r²SCAN run on TiNbCuAu (space group P4mm) finished: resistivity–mean free path product along the worst axis = 49.4 ×10⁻¹⁶ Ω m²
r²SCAN run on tetragonal LaGdIn₆ (space group P4/mmm, no. 123) finished: resistivity–mean free path product along the worst axis = 14.7 ×10⁻¹⁶ Ω m²